compound & symmetry & functional & mean distance from Au to its 11 nearest neighbours [Å] \\
\hline
AuCu$_{2}$Ag$_{5}$ & Pmm2 & r2SCAN & 2.820 \\